First-principles data

SiO$_2$ in C2/c by PBE -> calculated E$_g$ 5.59 eV; vs lab value: SiO2 (amorphous, fused silica): band gap = 9.0 eV (298 K)
Pt$_3$Zn$_3$Sn$_2$ in Pmm2, uniaxial [100] strain of -1.6% by PBEsol -> maximum distance from Sn to its first-shell neighbors 3.375 Å, average lateral strain 0.982 %
GaB$_3$As$_4$ in R3m by LDA -> crystallographic density D$_x$ 5.438 g/cc, average nearest-neighbor distance ⟨d$_{NN}$⟩ 2.095 Å, cell length a 3.490 Å, c-axis length 34.89 Å, mean distance between the boron site and the 4 closest atoms 2.104 Å
NiFe in C2/m, biaxially strained by +0.75% in the (100) plane by PBE -> cell length a 8.299 Å, unit-cell parameter b 2.542 Å, c-axis length 4.422 Å, crystallographic density D$_x$ 8.290 g/cc, average nearest-neighbor distance ⟨d$_{NN}$⟩ 2.459 Å, shortest bond length from Fe to its first coordination sphere 2.459 Å; vs lab value: unstrained NiFe (tetrataenite, P4/mmm): density = 8.28 g/cm³